Computed values

When the (100) BaRhGe₃ surface in I4mm, No. 107 (film thickness 6.8 Å) is calculated with r²SCAN+D3(BJ)-ATM, the D(E) averaged from about 0.2 eV below to about 0.2 eV above E_F is 0.492 states/eV per atom.
We ran DFT (r2SCAN) on Ti4VFe5 in P4/mmm (remark: doubtful) and found that its D(E) averaged from about 0.2 eV below to about 0.2 eV above E_F is 0.640 states/eV per atom, its near-E_F spin polarization is 3.58 % and its maximum site-projected spin moment is 2.224 μB.
We ran PBEsol+D3(BJ) on the (001) rock salt GaP surface (film thickness 12.7 Å) and found that its D(E) averaged from about 0.2 eV below to about 0.2 eV above E_F is 0.593 states/eV per atom.
We ran hybrid DFT (HSE06) on the (110) MgTaRh₂ surface in P4/mmm, No. 123 (film thickness 4.3 Å) and found that its D(E) averaged from about 0.2 eV below to about 0.2 eV above E_F is 0.611 states/eV per atom.
We ran rVV10 on a two-dimensional (2D) nanosheet of Ti₂PS₂ in R3̄m, No. 166 (1 ML) and found that its D(E) averaged from about 0.2 eV below to about 0.2 eV above E_F is 0.507 states/eV per atom.
We ran BEEF-vdW on the (10-10) surface of HfAgZn in P-62m (6.7 Å film) and found that its D(E) averaged from about 0.2 eV below to about 0.2 eV above E_F is 0.815 states/eV per atom.
When the (100) surface of Y2RhNiAl in Imm2 (4.1 Å film) is calculated with DFT (PBEsol) (remark: doubtful), the D(E) averaged from about 0.2 eV below to about 0.2 eV above E_F is 0.804 states/eV per atom.
When the (100) La₃CoBi surface in I4/mcm, No. 140 (film thickness 14.9 Å) is calculated with TASK, the D(E) averaged from about 0.2 eV below to about 0.2 eV above E_F is 0.552 states/eV per atom.
When the (010) Ru₃GaAl₂ surface in Cmmm, No. 65 (film thickness 6.3 Å) is calculated with DFT-LDA, the D(E) averaged from about 0.2 eV below to about 0.2 eV above E_F is 1.014 states/eV per atom.
When the (112̄0) Rh₂Co₃Ni surface in P3m1, No. 156 (film thickness 6.4 Å) is calculated with DFT (PBEsol), the D(E) averaged from about 0.2 eV below to about 0.2 eV above E_F is 1.458 states/eV per atom, the near-E_F spin polarization is -35.77 % and the maximum site-projected spin moment is 1.961 μB.
When a two-dimensional (2D) nanosheet of MnSbTe in P3m1, No. 156 (thickness of 3 layers) is calculated with hybrid DFT (HSE06), the D(E) averaged from about 0.2 eV below to about 0.2 eV above E_F is 0.400 states/eV per atom, the near-E_F spin polarization is -2.48 % and the maximum site-projected spin moment is 3.895 μB.
When the (101̄0) Zr₆ZnSb₂ surface in P6̄2m, No. 189 (film thickness 6.6 Å) is calculated with hybrid DFT (HSE06), the D(E) averaged from about 0.2 eV below to about 0.2 eV above E_F is 0.992 states/eV per atom.
When the (10-11) surface of Fe7Pt6 in R-3m (12.2 Å film) is calculated with BEEF-vdW, the D(E) averaged from about 0.2 eV below to about 0.2 eV above E_F is 0.737 states/eV per atom, the near-E_F spin polarization is -54.38 % and the maximum site-projected spin moment is 3.081 μB.
When LaPdZnGa2 in I-4m2 is calculated with DFT (r2SCAN), the D(E) averaged from about 0.2 eV below to about 0.2 eV above E_F is 0.619 states/eV per atom.
When Ir₃CuAl₄ in P4/mmm, No. 123 is calculated with DFT (r2SCAN), the D(E) averaged from about 0.2 eV below to about 0.2 eV above E_F is 0.192 states/eV per atom.
When a (100)-oriented film of HfVGa (thickness: approx. 9 Å, indexing: ordered cell) is calculated with DFT (PBEsol), the D(E) averaged from about 0.2 eV below to about 0.2 eV above E_F is 1.078 states/eV per atom.
We ran DFT-LDA on Ir2Co in C2/m and found that its D(E) averaged from about 0.2 eV below to about 0.2 eV above E_F is 1.289 states/eV per atom, its near-E_F spin polarization is -2.28 % and its maximum site-projected spin moment is 1.284 μB.
When the (100) CeRu₂P₂ surface in I4/mmm, No. 139 (film thickness 4.0 Å) is calculated with DFT (PBEsol), the D(E) averaged from about 0.2 eV below to about 0.2 eV above E_F is 1.000 states/eV per atom.
We ran DFT (PBEsol) on the (100) TaCo₃ surface in I4/mmm, No. 139 (film thickness 5.4 Å) and found that its D(E) averaged from about 0.2 eV below to about 0.2 eV above E_F is 1.487 states/eV per atom, its near-E_F spin polarization is -33.05 % and its maximum site-projected spin moment is 1.490 μB.
When the (112̄0) IrCo₂Pt surface in R3̄m, No. 166 (film thickness 6.6 Å) is calculated with hybrid DFT (HSE06), the D(E) averaged from about 0.2 eV below to about 0.2 eV above E_F is 0.276 states/eV per atom, the near-E_F spin polarization is 9.41 % and the maximum site-projected spin moment is 2.458 μB.
We ran HISS on the (110) surface of Nb3Ag2 in I4/mmm (4.7 Å film) and found that its D(E) averaged from about 0.2 eV below to about 0.2 eV above E_F is 0.621 states/eV per atom.
We ran DFT-LDA on the (001) IrPt surface in I4₁/amd, No. 141 (film thickness 7.8 Å) (remark: doubtful) and found that its D(E) averaged from about 0.2 eV below to about 0.2 eV above E_F is 1.290 states/eV per atom.
We ran v2-sregTM on the (100) TiPt₈ surface in I4/mmm, No. 139 (film thickness 16.6 Å) and found that its D(E) averaged from about 0.2 eV below to about 0.2 eV above E_F is 1.026 states/eV per atom.
When the (100) SrRuIrSi₂ surface in I4̄m2, No. 119 (film thickness 12.5 Å) is calculated with r²SCAN+SOC, the D(E) averaged from about 0.2 eV below to about 0.2 eV above E_F is 0.464 states/eV per atom.